rev-vdW-DF2 gives anorpiment (arsenic trisulfide) (at p = 2 GPa) an electron effective mass of 0.50 m_e.
r2SCAN gives Sr2CN2Cl2 [No. 164] an electron effective mass of 0.76 m_e.
PBEsol predicts that Sr2LaTaO6 [No. 148] has an electron effective mass of 0.67 m_e.
MGGAC predicts that Ag2MgGeS2Se2 [Fmm2] has an electron effective mass of 0.23 m_e.
r2SCAN predicts that ordered InGa0.5Al0.5O3 [No. 8] (+1% (010) biaxial strain) has an electron effective mass of 0.26 m_e.
r2SCAN predicts that Pb2SnSTe2 [I4/mmm] has an electron effective mass of 0.21 m_e.
r2SCAN gives In2AlP2As [No. 8] an electron effective mass of 0.10 m_e.
TPSS gives ordered Ga0.8Al0.2Sb [No. 8] (remark: doubtful: the gap is so narrow that the bands may be inverted) an electron effective mass of 0.02 m_e.
MGGAC gives wurtzite zinc selenide [No. 186] (uniaxial strain ε = -1.5% along [1-100]) an electron effective mass of 0.17 m_e. In the lab, unstrained ZnSe (zincblende, F-43m) shows an electron mass of 0.14 m_e.
HSE06 gives AgBC4P4 [P-43m] an electron effective mass of 1.93 m_e.
LAK predicts that Sr3MgFe2O9 [No. 164] (-4.5% biaxial strain in (0001), no Poisson relaxation) has an electron effective mass of 0.64 m_e.
MS2 predicts that strontium thioaluminate [No. 97] has an electron effective mass of 0.59 m_e.
TASK predicts that CaGe2S3 [No. 139] (keeping the CaSn2S3 lattice) has an electron effective mass of 0.23 m_e.
r2SCAN gives CaRuO4 [No. 141] (remark: doubtful) an electron effective mass of 6.65 m_e.
PBEsol gives guanajuatite (bismuth selenide) (-0.75% (001) biaxial strain) an electron effective mass of 0.20 m_e. Experiment gives unstrained Bi2Se3 (R-3m) an electron mass of 0.155 m_e.
PBEsol gives RaCaScNbO6 [No. 216] (remark: doubtful) an electron effective mass of 0.62 m_e.
PBEsol gives ScAgCr2O8 [I-4m2] (at 4 GPa) an electron effective mass of 1.25 m_e.
rVV10 predicts that C4H12Br6O4Ta2 [No. 2] (-4.5% biaxial strain in (001), no Poisson relaxation) (remark: doubtful) has an electron effective mass of 3.67 m_e.
TASK predicts that LaSrO2Br [No. 107] (remark: doubtful) has an electron effective mass of 0.77 m_e.
LAK predicts that B5P2AsSb2 [No. 1] (P1 ordering, 56% unlike pairs) has an electron effective mass of 0.30 m_e.
MS2 gives Pb3MoO6 [No. 12] (-3% (001) biaxial strain) an electron effective mass of 0.64 m_e.
TASK predicts that Ga3Se2S [P3m1] (+1.5% biaxial strain in the (0001) plane) has an electron effective mass of 0.30 m_e.
PBEsol predicts that SrPbH2O2ClBr [No. 156] has an electron effective mass of 0.46 m_e.
PBEsol predicts that AgAlIBr3 [P1] has an electron effective mass of 0.34 m_e.
PBEsol predicts that ordered Mg0.25Zn0.75Se0.75Te0.25 [No. 156] has an electron effective mass of 0.11 m_e.
PBEsol predicts that ordered Mg0.4Zn0.6O [No. 44] (-3% (001) biaxial strain) has an electron effective mass of 0.24 m_e.
LDA gives C2H5N3O3 [No. 9] an electron effective mass of 2.15 m_e.
PBEsol gives Ca4ZnO5 [No. 79] an electron effective mass of 0.41 m_e.
OFR2 gives K2FeSe2O6 [No. 166] (remark: doubtful) an electron effective mass of 8.05 m_e.
HSE06+D3(BJ) predicts that ruthenium tetroxide [No. 15] (-2% (100) biaxial strain) has an electron effective mass of 2.12 m_e.
r2SCAN predicts that La2PbZrO6 [No. 146] has an electron effective mass of 2.30 m_e.
LDA predicts that C4H4GaI3N2 [No. 2] (remark: doubtful) has an electron effective mass of 5.00 m_e.